Compound & Space group & Method & Formation energy [eV/atom] \\
\hline
Mg2GeSe4 & Pnma, #62 & SCAN & -0.96 \\